DFT results

Within HISS, rhombohedral Hf4Ti3C2N5 in R3m is found to have an average DOS within approximately ±0.4 eV of the Fermi level of 0.229 states/eV per atom.
tetragonal TiNb7 in I4/mmm was studied in hybrid DFT (HSE06), where its average DOS within approximately ±0.4 eV of the Fermi level equals 1.240 states/eV per atom.
A zinc substitutional on cobalt (Zn(Co)) in trigonal Mn2Fe3Co in P3m1 (sublattice concentration 1/6) was studied in DFT (r2SCAN) (remark: doubtful: the cells may be in different spin or electronic states, so their differences needn't come from the stated change), where its average DOS within approximately ±0.4 eV of the Fermi level equals 0.829 states/eV per atom, its spin polarisation in the vicinity of the Fermi level equals 50.17 %, its total spin moment per cell equals 65.96 μ_B and its maximum local spin moment equals 2.798 μ_B.
Within HSEsol, Ge substituting for Ta in TaSi2 in P3112 (1 in 9) (remark: doubtful: the average over energy may be far from the value at the Fermi level itself, and can even change the other way) is found to have an average DOS within approximately ±0.4 eV of the Fermi level of 0.236 states/eV per atom.
Within r²SCAN+SOC, a neutral bromine-site vacancy (V(Br)) in cubic K2IrBr6 (supercell of 36 atoms) is found to have an average DOS within approximately ±0.4 eV of the Fermi level of 0.391 states/eV per atom.
A lanthanum substitutional on calcium (La(Ca)) in tetragonal CaPtSiGe2 in I4mm (doped with 20% lanthanum) was studied in hybrid DFT (HSE06), where its average DOS within approximately ±0.4 eV of the Fermi level equals 0.262 states/eV per atom.
trigonal V10Ge7 in P-31m was studied in MS0, where its average DOS within approximately ±0.4 eV of the Fermi level equals 0.686 states/eV per atom.
Within hybrid DFT (HSE06), a neutral Ni vacancy in ZrNiInSe3 in Cmcm (36-atom cell) is found to have an average DOS within approximately ±0.4 eV of the Fermi level of 0.343 states/eV per atom.
tetragonal Ca4Co4BC3 in I4mm was studied in DFT (LDA), where its average DOS within approximately ±0.4 eV of the Fermi level equals 0.492 states/eV per atom.
Within hybrid DFT (HSE06), a chlorine substitutional on sulfur (Cl(S)) (site 1 of 2) in tetragonal Y4CS3 in I4/mmm (sublattice concentration 1/12) is found to have an average DOS within approximately ±0.4 eV of the Fermi level of 0.268 states/eV per atom.
tetragonal Ti2C in I41/amd was studied in WC, where its average DOS within approximately ±0.4 eV of the Fermi level equals 0.520 states/eV per atom.
Cd substituting for Ru in L12 NbRu3 in Pm-3m (1 in 24) was studied in hybrid DFT (HSE06), where its average DOS within approximately ±0.4 eV of the Fermi level equals 0.785 states/eV per atom.
C49 TiSi2 in Cmcm was studied in r²SCAN-L, where its average DOS within approximately ±0.4 eV of the Fermi level equals 0.286 states/eV per atom.
Within HSE06+D3(BJ), a selenium substitutional on tellurium (Se(Te)) (site 7 of 8) in monoclinic NbWMo2Te8 in Pm (sublattice concentration 1/32) is found to have an average DOS within approximately ±0.4 eV of the Fermi level of 0.245 states/eV per atom.
Within DFT (PBEsol), hexagonal YNi3Cu2 in P6/mmm is found to have an average DOS within approximately ±0.4 eV of the Fermi level of 0.783 states/eV per atom.
An iridium substitutional on platinum (Ir(Pt)) (site 3 of 3) in tetragonal V4Pt5Pd in P4/mmm (doped with 10% iridium) was studied in mBEEF, where its average DOS within approximately ±0.4 eV of the Fermi level equals 0.714 states/eV per atom.
Within vdW-DF-C09, a neutral Ba vacancy (site 2 of 3) in Ba3Mn2CoO9 in R3m (30-atom cell) is found to have an average DOS within approximately ±0.4 eV of the Fermi level of 0.534 states/eV per atom and a maximum local spin moment of 2.289 μ_B.
Within DFT (PBEsol), a neutral magnesium-site vacancy (V(Mg)) (next to 10 Mg and 2 Ni) in hexagonal Mg5Ni in P-62m (supercell of 36 atoms) is found to have an average DOS within approximately ±0.4 eV of the Fermi level of 0.464 states/eV per atom.
monoclinic Hf3MoFe8 in Cm was studied in BEEF-vdW, where its average DOS within approximately ±0.4 eV of the Fermi level equals 1.135 states/eV per atom, its spin polarisation in the vicinity of the Fermi level equals -8.28 % and its maximum local spin moment equals 1.730 μ_B.
Within DFT (PBEsol), a neutral aluminum-site vacancy (V(Al)) (next to 6 Al, 4 Rh and 4 Ru) in tetragonal RuRh2NiAl4 in P4mm (supercell of 32 atoms) is found to have an average DOS within approximately ±0.4 eV of the Fermi level of 0.427 states/eV per atom.
Within WC, a cadmium substitutional on gold (Cd(Au)) in tetragonal NiAu4Cu2 in I4/mmm (doped with 6.25% cadmium) is found to have an average DOS within approximately ±0.4 eV of the Fermi level of 0.483 states/eV per atom.
N substituting for C (site 5 of 5) in WTi2Si2C5 in R3m (5% N) was studied in hybrid DFT (HSE06) (remark: doubtful: a reported test of magnetic order or of stability may not show what is said of it), where its average DOS within approximately ±0.4 eV of the Fermi level equals 0.102 states/eV per atom.
trigonal ordered SnS1.5Te0.5 in P3m1 was studied in r²SCAN-L, where its average DOS within approximately ±0.4 eV of the Fermi level equals 0.211 states/eV per atom.
Within DFT (r2SCAN), Ge substituting for Sn in MnCo2Sn in P4/mmm (12.5% Ge) is found to have an average DOS within approximately ±0.4 eV of the Fermi level of 0.646 states/eV per atom, a spin polarisation in the vicinity of the Fermi level of -0.86 %, a total spin moment per cell of 40.42 μ_B and a maximum local spin moment of 3.427 μ_B.